Rh(C2H5)Cl2 adsorbed on Al/Rh-terminated RhAl(110)
functional: r2SCAN+rVV10//rev-vdW-DF2
remark: the same calculation in rev-vdW-DF2 missed its lab check
formation energy referenced to solid Rh and gas-phase CH4, HCl and H2: -0.41 eV

Cu(cyclo[CCHCHCHCH])(P(CH3)3) adsorbed on Al-terminated θ-CuAl2(001)
functional: optB88-vdW//rev-vdW-DF2
remark: the same calculation in rev-vdW-DF2 missed its lab check; some starts fell apart, so it may be short-lived
formation energy referenced to solid Cu and gas-phase CH4, PH3 and H2: 5.75 eV

BN adsorbed on the Rh(111) surface
functional: RPBE//rev-vdW-DF2
remark: the same calculation in rev-vdW-DF2 missed its lab check
ΔEf (vs. BH3(g), NH3(g), H2(g)): -0.01 eV

COOH adsorbed on the Cu(111) surface
functional: optB88-vdW//rev-vdW-DF2
remark: the same calculation in rev-vdW-DF2 missed its lab check
ΔEf (vs. H2O(g), CH4(g), H2(g)): 2.04 eV